{"compound": "thermal atomic layer deposition of ruthenium from Ru(acac)2(CO)2 and H2O on the Ru(10-15) surface", "system": "doses: 10 Pa for 2 s then 100 Pa for 10 s, with 5 s purges, acac: acetylacetonate", "method": "a mean-field microkinetic model on optB88-vdW//rev-vdW-DF2 (worse than guessing on published processes)", "remark": "this model missed its lab check; every site acts as a step edge in the model; the precursor already loosens a ligand as it lands; the model has no sink for the precursor's carbon, so any that stays limits growth; self-limited growth", "net Ru growth per cycle at 300 °C [atoms/nm²]": 3.7, "net Ru growth per cycle at 400 °C [atoms/nm²]": 4.0}